Simulation summary

1. Na3PO2S2 (Fmm2): hybrid DFT (HSE06) calculated least direct gap 5.10 eV
2. TaNbO4Cl2 (P21/m): hybrid DFT (HSE06) calculated least direct gap 3.19 eV
3. CsBaP (F-43m): hybrid DFT (HSE06) calculated least direct gap 1.66 eV
4. Zn2ZrO4 (R-3m): hybrid DFT (HSE06) calculated least direct gap 4.16 eV